RuMoGeSi3 in P4mm
functional: PET-OMat-S (machine-learned potential)
bulk modulus: 171 GPa

ordered MgS0.5Te0.5 in R3m
functional: DFT-PBEsol
bulk modulus: 44 GPa

simple cubic Bi in Pm-3m
functional: SCAN
bulk modulus: 55 GPa
experiment: Bi (I, R-3m): bulk modulus = 31.5 GPa

Sr2PbGeO6 in Fm-3m
functional: SevenNet-l3i5 (machine-learned potential)
bulk modulus: 128 GPa

L12 Ni3Pd in Pm-3m
functional: EAM (force field)
bulk modulus: 157 GPa

B8N7P in Cm
functional: PET-MAD-S 1.6 (machine-learned potential)
bulk modulus: 327 GPa

HfTaSi2 in P4/mmm
functional: DFT-PBEsol
bulk modulus: 148 GPa

KScZr2O6 in Amm2
functional: MACE-MPA-0 (machine-learned potential)
bulk modulus: 121 GPa

ZrTi2Nb2N5 in R3m
functional: PET-OMat-S (machine-learned potential)
bulk modulus: 267 GPa

ZrN in P6_3/mmc, constrained to the TaN lattice
functional: DFT (r2SCAN)
bulk modulus: 409 GPa
experiment: unstrained ZrN (Fm-3m): bulk modulus = 248 GPa

ordered CsCaCl2.5Br0.5 in Cmmm
functional: PET-OMAD-S (machine-learned potential)
bulk modulus: 25 GPa

YIn3 in Pm-3m, constrained to the YTl3 lattice
functional: DFT (LDA)
bulk modulus: 49 GPa

V4CN3 in Pm-3m
functional: DFT-PBEsol
bulk modulus: 341 GPa

rock-salt AlAs in Fm-3m
functional: PET-MAD-S 1.6 (machine-learned potential)
bulk modulus: 87 GPa
experiment: AlAs (zincblende, F-43m): bulk modulus = 77.9 GPa

SiSSe in P3m1
functional: DFT (LDA)
bulk modulus: 45 GPa

CaHfNi10 in P6/mmm
functional: PET-OMat-S (machine-learned potential)
bulk modulus: 157 GPa

Ag2CuO3 in C2/c
functional: MACE-MPA-0 (machine-learned potential)
bulk modulus: 90 GPa

NaCl-type LaP
functional: DFT-PBEsol
bulk modulus: 79 GPa
experiment: bulk modulus = 67 GPa

ordered Ba2AlTa0.5Nb0.5O6 in I4/mmm
functional: DFT-PBE
bulk modulus: 154 GPa

CdMn3Te4 in P-3m1
functional: SevenNet-0 (machine-learned potential)
remark: not the ground state
bulk modulus: 35 GPa

HgZnSe2 in P3m1
functional: Stillinger-Weber (force field)
bulk modulus: 59 GPa

CuFeZr2O6 in R3
functional: rigid-ion Morse (force field)
bulk modulus: 150 GPa

In3NPAs in P3m1
functional: DFT (r2SCAN)
bulk modulus: 74 GPa

Ba2LaSbO6 in R-3
functional: MACE-MPA-0 (machine-learned potential)
bulk modulus: 116 GPa